Calculations on L11 PtCu (+0.5% equibiaxial strain in (0001)) with PBE (remark: doubtful) yield a mean density of states in a window of roughly ±0.2 eV centred on E<sub>F</sub> of 0.449 states/eV per atom. With PBEsol, we obtain for a 2D sheet of ReSeTe (keeping the WSeTe lattice) an average nearest-neighbor distance ⟨d<sub>NN</sub>⟩ of 2.569 Å, a vertical distance between the top and bottom atoms of 3.461 Å and an average of the 6 shortest interatomic distances from the Re site of 2.611 Å.